{"compound": "triclinic La2O12Rb3Ta3", "space_group": "No. 1", "method": "r2SCAN", "enthalpy of formation [eV/atom]": -3.05}
{"compound": "Li3Ni2Ga3", "space_group": "I-42d", "method": "PBE", "ρ [g/cm3]": 5.58, "crystal binding energy relative to isolated atoms [eV/atom]": 3.14, "D(EF) [per eV per atom]": 0.36}
{"compound": "monoclinic HfO4RbSc", "space_group": "No. 12", "method": "HSE06", "mean atomic volume [Å3/atom]": 15.2}
{"compound": "HgSc2Se4", "space_group": "P2/m", "method": "r²SCAN+rVV10", "shear modulus of elasticity [GPa]": 21, "tensile modulus [GPa]": 52}